Formula, Symmetry, Theory, Remark, Result
Sc3PbB, Pm-3m, HSE06 + SOC, -, Seebeck coefficient at zero doping and T = 300 K 15 μV K⁻¹; Seebeck coefficient at zero doping and T = 600 K 24 μV K⁻¹; Seebeck coefficient at zero doping and T = 900 K 30 μV K⁻¹
AlY3C3, #51, r2SCAN + SOC, "The undoped crystal's own electrons and holes change the coefficient by 10 μV/K or more up to 10²¹ per cm³ at 300 K, up to 10²¹ at 600 K and up to 10²¹ at 900 K, and the second set's often at heavier doping and lower temperature too. Those values, of which some even have their sign reversed, hang on the overlap, and on giving electrons and holes the same relaxation time. r2SCAN can close a real gap. HSE06 gives these bands no gap", Seebeck coefficient at zero doping and T = 600 K 0 μV K⁻¹